First-principles data

According to LAK on r2SCAN geometries, an O atom (bonded to 3 In and 1 Zn at 2.10 to 2.19 Å) in InGaZnO4 in a low-density amorphous state at 5.24 g/cm³ (defect-free, quenched sample 2) (remark: such values missed their lab check; a learned potential made the glass) has a C_Q (e²qQ/h) of ¹⁷O of 2.06 MHz.